vdW-DF-cx predicts that the Va$_{Au}$ (q = 0) defect in tetragonal Pd$_5$AuAs in P4/mmm (28-atom supercell, elemental reference states) (remark: doubtful: it includes the strain energy of another functional's geometry) has a formation energy of 2.17 eV.
HISS gives the (010) surface of W7Ag in Cmmm (8.9 Å film) a density of states within about 0.2 eV of the Fermi level of 0.556 states/eV per atom.